Simulation summary

DFT (r2SCAN) run on Ir5RhSi4 (C2/m) finished: shortest Ir–neighbor distance in the first coordination shell = 2.382 Å, distance from iridium to the furthest atom in its first coordination sphere = 2.921 Å
DFT (r2SCAN) run on Sr6Te2S3Se (C2) finished: average volume per atom = 31 Å^3/atom
PET-OMat-S (machine-learned potential) run on Ag4SrP2 (R-3m) (remark: without LO-TO splitting) finished: highest Γ-point phonon frequency = 223 cm-1
PET-OMAD-S+D3(BJ) (machine-learned potential) run on Li3TaSSe3 (R3m) (remark: doubtful: it relaxed to a cell whose proportions differ from the given one's by over 8%) finished: polycrystalline shear modulus in the Voigt-Reuss-Hill approximation = 4.66 GPa, VRH Young's modulus = 12.34 GPa, stiffness matrix element C11 = 16.36 GPa, stiffness matrix element C12 = 6.12 GPa, stiffness matrix element C13 = 11.28 GPa, stiffness matrix element C33 = 20.24 GPa
PET-OMAD-S (machine-learned potential) run on Ni2Sn3 (P63/mmc) finished: polycrystalline shear modulus in the Voigt-Reuss-Hill approximation = 45.75 GPa, VRH Young's modulus = 119.4 GPa, stiffness matrix element C11 = 153.6 GPa, stiffness matrix element C12 = 82.38 GPa, stiffness matrix element C13 = 70.43 GPa, stiffness matrix element C33 = 163.1 GPa
DFT (r2SCAN) run on NaLi3Zn2Ge2Se8 (P1) finished: average volume per atom = 24 Å^3/atom
hybrid DFT (HSE06) run on Ag7Sn (Fm-3m) finished: average volume per atom = 18 Å^3/atom
optPBE-vdW run on AgCuGa2S2Te2 (C2), cell parameters taken from AgCuIn2S2Te2 finished: calculated E_g = 0.0 eV
DFT (PBEsol) run on In3Ga2AsBi4 (R3m) finished: average volume per atom = 33 Å^3/atom
HISS run on SnSi2O6 (Ima2) finished: min. optical phonon freq. at Γ (imag. as negative) = -50.27 cm-1
DFT (r2SCAN) run on Mo3Pb (Pm-3n) finished: formation energy from the elements = 0.4 eV per atom
DFT (PBEsol) run on Ca2SrI6 (P-62m) finished: average volume per atom = 35 Å^3/atom